1. orthorhombic Ru₂Si₃ (ruthenium sesquisilicide) in Pbcn, interstitial Si (Siᵢ): the study of a defect (r2SCAN, against HSE06's band edges) mid-gap defect formation energy in the most favourable chemical-potential limit 1.53 eV, interstitial formation energy at mid-gap (elemental reference) 1.25 eV
2. rhombohedral C₄Hf₃Ti (01-18) in R-3m: DFT (r2SCAN) vacuum work function 4.23 eV